{"formula": "W₄GeSi₇", "sg": "No. 6", "case": "substitutional indium on the silicon site (In_Si) (site 4 of 7), 7.14% In-doped", "xc": "DFT-PBE", "cell parameter a [Å]": 4.632, "lattice parameter b [Å]": 4.620, "c-axis length [Å]": 8.011, "mean dopant–neighbour distance over the 10 closest atoms [Å]": 2.744, "volume change per atom [%]": 2.813}
{"formula": "GeP", "case": "sheet", "xc": "DFT-PBE", "IP [eV]": 5.67}
{"formula": "Sn2GeSe6", "sg": "C2/m", "case": "sheet, 1 layer", "xc": "PET-OMat-S+D3(BJ) (machine-learned potential)", "formation energy from the elements [eV/atom]": -0.20}
{"formula": "anatase-type ZrO2", "sg": "I41/amd", "case": "(110) surface, 5.7 Å film", "xc": "revPBE", "remark": "doubtful: it includes the strain energy of another functional's geometry", "γ_surf [J m-2]": 1.29, "lab value": "ZrO2 (phase not stated): mean surface energy 0.6 J/m²"}
{"formula": "AgInTe₂", "sg": "No. 122", "case": "(110) surface plane, d_slab = 7.0 Å", "xc": "DFT-PBE", "average distance from each atom to its closest neighbor [Å]": 2.775, "distance between the top and bottom atomic planes of the slab [Å]": 5.322, "minimum distance between any two atoms [Å]": 2.744}
{"formula": "MgCu₂O₃", "sg": "No. 59", "case": "(100) surface plane, d_slab = 8.1 Å", "xc": "DFT-PBEsol", "IP [eV]": 4.66}
{"formula": "NiAs-type CrSb", "sg": "P63/mmc", "case": "(11-20) surface, 4.0 Å film", "xc": "DFT-PBE", "work function Φ [eV]": 5.10}
{"formula": "AlN", "case": "freestanding sheet", "xc": "WC", "CBM depth below vacuum [eV]": 2.43}